Relaxed structures from a DFT study of an O vacancy near the interface of orthorhombic HfO2(100) on amorphous SiO2

They can include metastable forms and reference structures, such as a clean host or a free molecule. Learned potentials proposed many of the starting structures, and made any amorphous part.

A periodic cell (Hf50O173Si37), relaxed in r2SCAN:
260
Lattice="11.2608 0 0 0.0512 11.2991 0 0 0 25.829" pbc="T T T"
O 6.663 1.066 0.035
O 9.217 1.823 0.089
O 2.855 5.998 0.155
O 4.919 7.625 0.225
O 0.325 6.754 0.291
O 7.219 8.844 0.279
O 4.835 4.129 0.387
O 2.424 10.897 0.375
Hf 2.375 1.825 0.948
Hf 9.041 4.089 0.89
Hf 1.063 4.949 0.943
Hf 11.232 8.576 1.144
Hf 3.526 9.274 1.068
Hf 6.774 10.715 1.203
Hf 5.866 2.775 1.304
Hf 4.599 5.844 1.283
Hf 10.37 0.62 1.366
Hf 8.187 7.363 1.377
O 8.72 10.694 1.705
O 4.206 1.585 1.765
O 10.831 3.628 1.783
O 6.544 6.167 1.84
O 1.825 8.402 1.866
O 0.907 1.075 2.414
O 7.651 3.307 2.374
O 1.986 3.38 2.428
O 5.313 10.039 2.371
O 8.851 5.566 2.535
O 9.885 7.889 2.517
O 3.186 5.551 2.646
O 4.125 7.87 2.636
O 10.964 10.191 2.623
O 6.449 1.012 2.671
O 0.694 6.072 2.919
O 5.269 3.992 2.993
O 7.477 8.574 2.999
O 2.997 10.665 3.002
O 9.722 1.604 3.058
Hf 4.577 0.499 3.574
Hf 0.231 2.823 3.578
Hf 7.016 5.085 3.608
Hf 2.392 7.283 3.594
Hf 9.216 9.647 3.675
Hf 5.62 8.543 3.938
Hf 1.228 10.825 3.939
Hf 7.892 1.798 3.985
Hf 3.398 4.043 3.999
Hf 10.243 6.265 3.987
O 3.46 1.944 4.436
O 10.27 4.199 4.486
O 5.776 6.477 4.452
O 1.212 8.733 4.468
O 8.031 11.036 4.49
O 0.475 1.273 4.985
O 7.244 3.545 5.02
O 9.506 8.066 5.021
O 5.019 10.303 4.992
O 2.709 5.791 5.096
O 1.645 3.52 5.203
O 8.412 5.794 5.177
O 3.898 8.037 5.224
O 10.645 10.33 5.221
O 6.122 1.284 5.275
O 9.097 2.003 5.728
O 4.628 4.232 5.703
O 0.143 6.491 5.705
O 6.887 8.775 5.676
O 2.417 11.026 5.696
Hf 2.267 1.776 6.245
Hf 4.528 6.312 6.25
Hf 0.045 8.589 6.232
Hf 6.795 10.841 6.247
Hf 9.041 4.06 6.258
Hf 10.295 0.617 6.578
Hf 5.808 2.856 6.634
Hf 1.331 5.099 6.637
Hf 8.062 7.386 6.565
Hf 3.609 9.628 6.583
O 10.864 3.938 7.144
O 6.372 6.187 7.087
O 1.883 8.499 7.106
O 8.612 10.77 7.135
O 4.081 1.719 7.161
O 0.802 1.122 7.564
O 9.839 7.919 7.61
O 5.367 10.192 7.622
O 7.583 3.414 7.682
O 3.121 5.625 7.665
O 8.725 5.65 7.806
O 4.238 7.93 7.825
O 10.973 10.162 7.785
O 6.472 1.142 7.927
O 1.951 3.365 7.917
O 0.736 6.222 8.332
O 7.475 8.508 8.319
O 9.709 1.723 8.404
O 5.211 3.919 8.409
O 3.038 10.761 8.351
Hf 2.471 7.388 8.848
Hf 9.163 9.693 8.844
Hf 4.694 0.63 8.926
Hf 0.15 2.86 8.921
Hf 6.896 5.187 8.88
Hf 1.192 10.779 9.122
Hf 10.142 6.392 9.158
Hf 7.868 1.908 9.318
Hf 3.387 4.009 9.33
Hf 5.654 8.659 9.263
O 1.182 8.72 9.634
O 5.645 6.558 9.66
O 10.256 4.32 9.813
O 8.191 11.2 9.913
O 3.479 1.934 9.96
O 0.595 1.213 10.088
O 2.685 5.802 10.229
O 9.536 8.133 10.206
O 5.101 10.42 10.223
O 10.636 10.336 10.324
O 7.246 3.695 10.382
O 8.352 5.945 10.369
O 3.839 8.155 10.498
O 6.122 1.445 10.582
O 1.576 3.514 10.634
O 6.937 8.905 10.941
O 4.604 4.277 11.033
O 11.229 6.533 11.007
O 9.081 2.189 11.128
O 2.228 10.81 11.095
Hf 4.412 6.37 11.412
Hf 0.102 8.632 11.414
Hf 2.137 1.546 11.501
Hf 8.982 4.254 11.471
Hf 9.937 0.406 11.648
Hf 6.683 10.92 11.626
Hf 1.19 5.241 11.845
Hf 8.184 7.532 11.819
Hf 5.867 3.041 12.09
O 6.334 6.326 12.129
O 1.795 8.207 12.274
Hf 3.326 9.467 12.262
O 10.777 3.967 12.519
O 8.419 11.023 12.542
O 0.259 1.471 12.601
O 2.977 5.778 12.804
O 3.451 1.013 12.94
O 9.843 8.165 12.87
O 10.953 10.288 12.902
O 8.741 5.784 12.961
O 5.15 10.351 13.043
O 6.07 1.259 13.091
O 4.577 7.712 13.132
O 7.437 3.782 13.207
O 1.84 3.251 13.325
Si 0.222 2.845 13.437
Si 6.059 7.193 13.543
O 7.25 8.236 13.524
O 4.509 3.417 13.568
Si 4.772 0.507 13.752
O 0.774 5.839 13.768
Si 10.299 9.268 13.999
Si 7.786 5.133 14.129
O 2.706 9.858 14.132
Si 2.26 6.112 14.3
Si 3.145 3.497 14.394
O 6.441 5.977 14.593
O 0.311 8.713 14.814
O 10.822 2.614 14.856
Si 1.888 8.922 15.144
O 9.185 9.637 15.121
O 2.879 4.887 15.168
O 2.541 7.434 15.158
O 4.779 0.673 15.381
O 2.899 2.358 15.52
O 8.668 4.986 15.475
O 0.353 0.309 15.947
Si 10.975 1.758 16.229
Si 4.165 1.832 16.375
O 9.454 7.382 16.398
O 5.147 3.14 16.531
Si 9.207 8.975 16.62
Si 9.392 5.798 16.694
O 1.837 9.546 16.661
O 9.504 1.501 16.862
O 10.816 5.083 17.005
Si 0.598 10.479 17.119
O 0.584 2.688 17.226
O 7.562 3.118 17.439
O 10.471 9.657 17.389
O 7.827 9.226 17.485
Si 6.075 3.626 17.771
O 3.759 1.385 17.892
Si 8.746 2.254 18.084
Si 11.161 3.893 18.066
O 8.65 5.618 18.103
O 6.118 5.214 18.152
O 0.87 0.04 18.458
O 9.845 3.231 18.774
Si 7.365 5.859 19.016
Si 7.153 8.981 18.967
O 8.088 1.216 19.128
O 5.557 2.825 19.067
O 0.893 4.398 19.209
O 5.536 9.113 19.239
O 7.385 7.431 19.341
Si 4.302 1.865 19.367
O 1.462 6.939 19.669
Si 0.429 10.95 19.947
O 0.64 9.369 20.022
O 7.85 10.024 20.001
O 4.822 0.589 20.193
O 10.151 11.271 20.153
Si 8.527 0.146 20.259
Si 1.325 5.463 20.315
O 3.315 2.651 20.412
O 7.503 5.076 20.419
O 3.164 8.814 20.502
Si 1.641 8.265 20.581
Si 4.775 8.829 20.664
O 2.774 5.122 20.92
O 1.177 0.455 21.076
O 5.185 4.229 21.287
O 5.246 7.436 21.353
Si 3.639 3.884 21.453
O 0.281 5.52 21.564
O 8.234 0.738 21.743
Si 6.684 4.578 21.717
Si 4.803 0.22 21.777
O 5.2 9.949 21.765
O 1.092 7.947 22.078
O 7.434 3.255 22.27
O 3.371 0.454 22.428
Si 1.789 0.666 22.539
O 5.843 1.129 22.619
Si 7.362 1.697 22.714
O 6.55 5.74 22.844
Si 0.483 6.598 22.769
Si 5.502 6.98 22.89
O 3.398 3.691 23.049
O 1.437 2.136 23.122
O 4.111 6.651 23.634
O 10.37 6.716 23.61
O 1.274 10.882 23.618
O 6.204 8.177 23.749
O 1.631 6.178 23.811
Si 2.531 2.849 24.128
Si 2.828 6.924 24.627
O 3.322 1.732 24.964
Si 7.819 1.925 25.052
O 2.646 8.455 25.118
Si 10.137 6.414 25.207
Si 5.855 8.654 25.232
Si 1.139 11.059 25.204
O 1.865 3.564 25.48
O 10.623 4.765 25.471
O 7.378 3.415 25.576
O 5.169 10.08 25.581
O 0.577 1.227 25.718
O 8.585 5.87 25.759
O 9.627 7.962 25.789
O 11.137 10.219 25.807

A periodic cell (Hf50O173Si37, charge +1, net moment 1 μB), relaxed in r2SCAN:
260
Lattice="11.2608 0 0 0.0512 11.2991 0 0 0 25.829" pbc="T T T"
O 9.251 1.815 0.059
O 2.849 6.02 0.15
O 4.911 7.651 0.216
O 0.329 6.778 0.277
O 7.214 8.86 0.259
O 4.842 4.177 0.368
O 2.421 10.916 0.365
Hf 2.35 1.841 0.944
Hf 9.05 4.159 0.925
Hf 1.067 4.978 0.949
Hf 3.515 9.296 1.071
Hf 11.226 8.577 1.159
Hf 6.766 10.706 1.214
Hf 5.8 2.821 1.335
Hf 4.587 5.889 1.288
Hf 10.386 0.6 1.389
Hf 8.174 7.39 1.373
O 8.713 10.713 1.698
O 4.186 1.614 1.766
O 10.824 3.668 1.788
O 6.539 6.184 1.838
O 1.825 8.422 1.866
O 7.631 3.32 2.338
O 0.903 1.082 2.417
O 1.969 3.39 2.423
O 5.295 10.048 2.366
O 8.842 5.584 2.531
O 9.865 7.903 2.521
O 6.438 1.023 2.637
O 3.165 5.559 2.636
O 4.122 7.87 2.626
O 10.953 10.201 2.633
O 0.681 6.103 2.908
O 9.71 1.628 3.036
O 5.251 4.005 2.986
O 7.456 8.613 2.976
O 2.99 10.678 2.996
Hf 4.568 0.511 3.581
Hf 0.219 2.836 3.583
Hf 7.007 5.105 3.614
Hf 2.387 7.297 3.6
Hf 9.205 9.656 3.688
Hf 5.608 8.554 3.942
Hf 7.881 1.807 3.976
Hf 3.372 4.057 4.004
Hf 10.239 6.282 3.997
Hf 1.226 10.833 3.952
O 3.446 1.956 4.428
O 5.767 6.489 4.443
O 10.261 4.216 4.478
O 1.202 8.744 4.466
O 8.018 11.054 4.478
O 0.461 1.283 4.98
O 7.233 3.554 4.998
O 9.492 8.076 5.02
O 5.006 10.313 4.988
O 2.694 5.802 5.091
O 1.63 3.531 5.195
O 8.399 5.805 5.167
O 3.887 8.045 5.217
O 10.634 10.339 5.221
O 6.106 1.294 5.253
O 9.085 2.013 5.71
O 4.617 4.244 5.69
O 0.134 6.504 5.701
O 6.881 8.788 5.661
O 2.41 11.037 5.692
Hf 2.253 1.787 6.249
Hf 11.295 8.601 6.24
Hf 6.782 10.855 6.246
Hf 9.029 4.068 6.257
Hf 4.514 6.321 6.254
Hf 10.28 0.628 6.58
Hf 5.792 2.864 6.629
Hf 1.317 5.108 6.641
Hf 8.047 7.396 6.568
Hf 3.597 9.636 6.587
O 10.852 3.945 7.134
O 6.36 6.195 7.077
O 1.873 8.509 7.101
O 8.6 10.775 7.124
O 4.071 1.725 7.15
O 0.791 1.127 7.559
O 9.828 7.924 7.605
O 5.358 10.197 7.616
O 7.569 3.42 7.667
O 3.11 5.632 7.659
O 8.711 5.657 7.796
O 4.227 7.936 7.818
O 10.959 10.17 7.781
O 6.46 1.149 7.91
O 1.939 3.372 7.904
O 0.725 6.228 8.325
O 7.462 8.513 8.309
O 3.028 10.768 8.345
O 9.695 1.73 8.391
O 5.197 3.924 8.397
Hf 2.461 7.393 8.85
Hf 9.149 9.699 8.843
Hf 4.686 0.636 8.923
Hf 0.14 2.866 8.919
Hf 6.883 5.191 8.876
Hf 1.181 10.783 9.121
Hf 10.129 6.396 9.156
Hf 7.857 1.912 9.312
Hf 3.375 4.013 9.328
Hf 5.643 8.662 9.262
O 1.17 8.726 9.626
O 5.633 6.561 9.653
O 10.24 4.324 9.801
O 3.466 1.938 9.949
O 8.175 11.204 9.9
O 0.579 1.217 10.081
O 2.675 5.806 10.223
O 9.522 8.138 10.199
O 5.089 10.424 10.216
O 10.622 10.34 10.319
O 7.233 3.697 10.37
O 8.339 5.949 10.361
O 3.828 8.158 10.492
O 6.109 1.448 10.572
O 1.561 3.52 10.616
O 6.926 8.908 10.933
O 4.592 4.279 11.025
O 11.217 6.537 10.997
O 9.07 2.191 11.116
O 2.214 10.813 11.088
Hf 4.402 6.373 11.409
Hf 0.091 8.635 11.408
Hf 2.125 1.549 11.493
Hf 8.969 4.256 11.463
Hf 9.929 0.41 11.645
Hf 6.672 10.922 11.621
Hf 1.181 5.248 11.837
Hf 8.173 7.534 11.815
Hf 5.856 3.043 12.084
O 6.323 6.327 12.124
O 1.783 8.207 12.267
Hf 3.312 9.469 12.26
O 10.767 3.971 12.503
O 8.408 11.025 12.532
O 0.249 1.474 12.595
O 2.967 5.781 12.799
O 3.439 1.013 12.929
O 9.836 8.163 12.861
O 10.944 10.289 12.896
O 8.731 5.786 12.954
O 5.138 10.351 13.035
O 6.057 1.259 13.083
O 4.567 7.713 13.126
O 7.429 3.782 13.196
O 1.834 3.259 13.298
Si 0.217 2.854 13.421
Si 6.049 7.194 13.539
O 7.24 8.238 13.517
O 4.502 3.418 13.562
Si 4.758 0.507 13.742
O 0.763 5.841 13.76
Si 10.291 9.266 13.991
Si 7.777 5.133 14.119
O 2.695 9.859 14.129
Si 2.249 6.114 14.294
Si 3.131 3.502 14.377
O 6.435 5.978 14.588
O 10.833 2.632 14.847
O 0.299 8.714 14.812
Si 1.878 8.92 15.14
O 9.172 9.625 15.11
O 2.864 4.886 15.16
O 2.531 7.434 15.154
O 4.756 0.672 15.373
O 2.869 2.357 15.495
O 8.662 4.977 15.465
O 0.347 0.304 15.93
Si 10.976 1.757 16.205
Si 4.127 1.828 16.355
O 9.457 7.369 16.402
O 5.108 3.134 16.533
Si 9.2 8.961 16.605
Si 9.385 5.783 16.685
O 1.824 9.542 16.659
O 9.491 1.502 16.812
O 10.804 5.065 17.01
Si 0.583 10.476 17.103
O 0.573 2.67 17.23
O 7.532 3.102 17.416
O 10.45 9.663 17.382
O 7.81 9.197 17.463
Si 6.047 3.602 17.765
O 3.706 1.387 17.874
Si 8.73 2.24 18.032
Si 11.143 3.872 18.065
O 8.63 5.593 18.09
O 6.092 5.182 18.172
O 0.853 0.042 18.444
O 9.817 3.202 18.758
Si 7.13 8.943 18.932
Si 7.352 5.833 19.005
O 8.071 1.173 19.058
O 5.543 2.783 19.063
O 0.863 4.369 19.224
O 5.517 9.089 19.213
Si 4.255 1.856 19.342
O 7.36 7.402 19.334
O 1.427 6.924 19.653
Si 0.423 10.946 19.929
O 0.632 9.367 20.007
O 7.832 9.985 19.973
O 10.138 11.253 20.148
Si 8.519 0.098 20.168
O 4.749 0.56 20.164
Si 1.304 5.45 20.309
O 3.296 2.646 20.408
O 7.497 5.06 20.426
O 3.147 8.789 20.475
Si 1.62 8.25 20.559
Si 4.755 8.8 20.632
O 2.769 5.126 20.896
O 1.144 0.464 21.068
O 5.178 4.199 21.297
O 5.238 7.421 21.341
Si 3.615 3.884 21.444
O 0.277 5.508 21.572
Si 4.712 0.177 21.733
O 8.181 0.738 21.653
Si 6.654 4.62 21.719
O 5.172 9.93 21.737
O 1.078 7.945 22.06
O 7.419 3.275 22.309
O 3.318 0.423 22.435
Si 1.736 0.669 22.54
Si 7.235 1.708 22.464
O 5.76 1.14 22.565
Si 0.472 6.602 22.763
O 6.53 5.758 22.855
Si 5.48 7.004 22.891
O 3.372 3.696 23.038
O 1.412 2.143 23.122
O 4.093 6.671 23.629
O 10.358 6.731 23.602
O 1.221 10.887 23.616
O 6.184 8.207 23.733
O 1.62 6.193 23.808
Si 2.507 2.862 24.126
Si 2.811 6.948 24.624
O 3.311 1.752 24.958
O 2.639 8.48 25.111
Si 7.826 1.963 25.191
Si 10.133 6.44 25.201
Si 5.843 8.68 25.221
Si 1.126 11.061 25.206
O 7.382 3.457 25.534
O 1.846 3.578 25.479
O 10.615 4.794 25.478
O 5.167 10.108 25.578
O 0.564 1.231 25.721
O 6.652 1.05 25.795
O 8.574 5.899 25.753
O 9.623 7.981 25.791
O 11.136 10.219 25.824

A periodic cell (Hf50O173Si37, charge +1, net moment 1 μB), relaxed in r2SCAN:
260
Lattice="11.2608 0 0 0.0512 11.2991 0 0 0 25.829" pbc="T T T"
O 6.67 1.077 0.027
O 9.233 1.824 0.079
O 2.873 5.987 0.13
O 4.926 7.632 0.226
O 0.37 6.774 0.295
O 7.231 8.846 0.274
O 2.48 10.942 0.307
O 4.855 4.143 0.357
Hf 9.077 4.084 0.903
Hf 2.309 1.789 1.053
Hf 1.119 5.02 1.051
Hf 3.538 9.267 1.062
Hf 11.23 8.577 1.162
Hf 6.766 10.719 1.192
Hf 5.875 2.788 1.287
Hf 4.604 5.841 1.287
Hf 10.344 0.614 1.367
Hf 8.195 7.355 1.361
O 4.192 1.59 1.715
O 8.712 10.702 1.693
O 10.869 3.628 1.796
O 6.556 6.163 1.82
O 1.834 8.423 1.866
O 0.887 1.061 2.411
O 7.646 3.31 2.374
O 5.303 10.032 2.358
O 1.99 3.334 2.455
O 8.856 5.559 2.532
O 9.878 7.885 2.521
O 3.1 5.529 2.581
O 4.128 7.844 2.627
O 10.946 10.192 2.63
O 6.427 1.021 2.659
O 0.67 6.075 2.904
O 9.711 1.61 3.048
O 5.245 4.036 2.955
O 7.475 8.567 2.987
O 2.981 10.692 2.964
Hf 4.574 0.497 3.57
Hf 0.2 2.823 3.612
Hf 7.017 5.089 3.602
Hf 2.403 7.291 3.607
Hf 9.204 9.642 3.684
Hf 5.626 8.539 3.935
Hf 7.876 1.799 3.988
Hf 3.395 4.044 3.998
Hf 10.217 6.276 4.004
Hf 1.221 10.807 3.952
O 3.466 1.951 4.421
O 5.766 6.475 4.436
O 10.261 4.206 4.488
O 1.207 8.729 4.46
O 8.02 11.037 4.478
O 0.468 1.259 4.977
O 7.229 3.547 5.01
O 9.493 8.065 5.024
O 5.009 10.304 4.977
O 2.71 5.786 5.068
O 1.637 3.516 5.199
O 8.404 5.795 5.171
O 3.885 8.036 5.209
O 10.64 10.321 5.223
O 6.116 1.283 5.266
O 9.094 2.004 5.713
O 4.62 4.231 5.691
O 0.146 6.493 5.691
O 6.876 8.773 5.664
O 2.421 11.025 5.679
Hf 2.26 1.773 6.248
Hf 4.521 6.311 6.25
Hf 11.295 8.586 6.246
Hf 6.785 10.843 6.249
Hf 9.025 4.058 6.269
Hf 10.281 0.613 6.586
Hf 5.795 2.853 6.636
Hf 1.32 5.095 6.639
Hf 8.046 7.386 6.575
Hf 3.603 9.625 6.585
O 10.854 3.938 7.137
O 6.363 6.181 7.077
O 1.875 8.502 7.098
O 8.602 10.764 7.126
O 4.072 1.715 7.151
O 0.795 1.116 7.555
O 3.108 5.625 7.647
O 9.831 7.911 7.606
O 5.359 10.187 7.615
O 7.572 3.408 7.676
O 8.712 5.647 7.801
O 4.23 7.925 7.811
O 10.96 10.159 7.785
O 6.461 1.138 7.917
O 1.94 3.362 7.909
O 0.725 6.219 8.321
O 7.463 8.503 8.309
O 3.029 10.758 8.34
O 9.698 1.72 8.392
O 5.197 3.915 8.399
Hf 2.463 7.383 8.847
Hf 9.151 9.689 8.849
Hf 4.686 0.626 8.927
Hf 0.141 2.856 8.922
Hf 6.884 5.18 8.884
Hf 1.185 10.771 9.125
Hf 10.133 6.385 9.162
Hf 7.858 1.901 9.32
Hf 3.376 3.999 9.333
Hf 5.642 8.652 9.264
O 1.169 8.713 9.626
O 5.633 6.552 9.65
O 10.243 4.313 9.806
O 8.178 11.194 9.902
O 3.467 1.928 9.953
O 0.582 1.208 10.081
O 2.674 5.795 10.219
O 9.524 8.127 10.201
O 5.087 10.414 10.217
O 10.624 10.33 10.322
O 7.234 3.688 10.375
O 8.34 5.939 10.364
O 3.827 8.147 10.484
O 6.11 1.437 10.574
O 1.565 3.508 10.626
O 6.928 8.9 10.929
O 4.594 4.271 11.027
O 11.216 6.526 11.002
O 9.07 2.182 11.12
O 2.214 10.804 11.087
Hf 4.397 6.364 11.408
Hf 0.091 8.625 11.415
Hf 2.124 1.539 11.501
Hf 8.968 4.248 11.47
Hf 9.93 0.399 11.65
Hf 6.671 10.912 11.625
Hf 1.178 5.236 11.845
Hf 8.173 7.527 11.819
Hf 5.852 3.034 12.093
O 6.319 6.327 12.12
O 1.786 8.195 12.262
Hf 3.314 9.461 12.262
O 10.766 3.961 12.511
O 8.408 11.015 12.534
O 0.249 1.466 12.596
O 2.967 5.769 12.8
O 3.44 1 12.931
O 9.832 8.161 12.868
O 10.945 10.281 12.899
O 8.725 5.78 12.956
O 5.14 10.341 13.036
O 6.057 1.25 13.085
O 4.561 7.711 13.119
O 7.423 3.779 13.2
O 1.826 3.244 13.32
Si 0.208 2.84 13.433
Si 6.043 7.193 13.536
O 7.235 8.236 13.516
O 4.494 3.407 13.562
Si 4.76 0.496 13.748
O 0.765 5.833 13.764
Si 10.289 9.264 14
Si 7.768 5.132 14.124
O 2.692 9.851 14.124
Si 2.251 6.104 14.298
Si 3.13 3.488 14.392
O 6.42 5.975 14.582
O 10.798 2.608 14.846
O 0.301 8.704 14.811
Si 1.878 8.914 15.14
O 9.178 9.643 15.12
O 2.866 4.878 15.165
O 2.535 7.428 15.152
O 4.763 0.658 15.376
O 2.884 2.345 15.513
O 8.647 4.989 15.47
O 0.344 0.308 15.939
Si 10.958 1.755 16.221
Si 4.148 1.816 16.367
O 9.437 7.391 16.393
O 5.131 3.121 16.529
Si 9.199 8.984 16.621
Si 9.371 5.805 16.685
O 1.831 9.543 16.654
O 9.491 1.495 16.861
O 10.794 5.088 16.991
Si 0.594 10.478 17.109
O 0.568 2.69 17.213
O 7.544 3.109 17.443
O 10.467 9.662 17.39
O 7.825 9.244 17.493
Si 6.055 3.614 17.768
O 3.738 1.367 17.886
Si 11.143 3.897 18.047
Si 8.736 2.252 18.082
O 6.089 5.203 18.141
O 8.624 5.626 18.092
O 0.883 0.037 18.448
O 9.833 3.236 18.766
Si 7.334 5.864 18.995
Si 7.163 9 18.979
O 8.084 1.211 19.132
O 5.532 2.813 19.067
O 0.885 4.411 19.18
O 7.337 7.436 19.326
O 5.555 9.193 19.277
Si 4.258 1.873 19.355
O 1.398 6.981 19.622
Si 0.443 10.972 19.936
O 0.592 9.389 20.047
O 7.916 10.012 20.013
O 10.139 0.07 20.189
O 4.729 0.617 20.242
Si 8.552 0.158 20.266
Si 1.324 5.498 20.256
O 3.258 2.698 20.361
O 7.473 5.076 20.398
O 3.142 8.831 20.46
Si 1.618 8.284 20.555
Si 4.75 8.873 20.667
O 2.818 5.21 20.794
O 1.273 0.433 21.051
O 5.173 4.197 21.32
O 5.236 7.48 21.348
Si 3.607 3.943 21.367
O 0.329 5.505 21.55
Si 6.679 4.581 21.707
Si 4.774 0.264 21.823
O 8.235 0.74 21.75
O 5.104 9.982 21.81
O 1.111 7.942 22.064
O 7.445 3.27 22.267
Si 1.776 0.654 22.542
O 3.383 0.586 22.571
O 5.853 1.149 22.635
Si 7.375 1.713 22.711
Si 0.508 6.59 22.75
O 6.547 5.757 22.818
Si 5.509 7.002 22.872
O 3.239 3.779 22.95
O 1.353 2.104 23.155
O 4.124 6.665 23.625
O 10.402 6.694 23.606
O 1.264 10.861 23.607
O 6.218 8.186 23.742
O 1.652 6.174 23.798
Si 2.427 2.938 24.037
Si 2.841 6.929 24.612
O 3.403 1.932 24.935
Si 7.831 1.936 25.045
O 2.658 8.458 25.117
Si 10.188 6.406 25.206
Si 5.866 8.655 25.225
Si 1.141 11.05 25.196
O 1.913 3.522 25.496
O 10.7 4.768 25.508
O 7.4 3.423 25.586
O 5.181 10.085 25.569
O 0.599 1.227 25.709
O 8.64 5.849 25.756
O 9.652 7.951 25.786
O 11.157 10.217 25.823
